DFT-HSE06 predicts that the magnesium copper silver antimonide Mg4Cu3AgSb4 (space group P-43m, no. 215) (remark: doubtful: it includes the strain energy of another functional's geometry) has an energy of mixing from MgAgSb and MgCuSb in the F-43m structure of 3.385 meV/atom.